Calculated properties

formula; space group; theory; bulk modulus B0 [GPa]
Cd7 Hg1 Te8; P3m1; Stillinger-Weber (force field); 43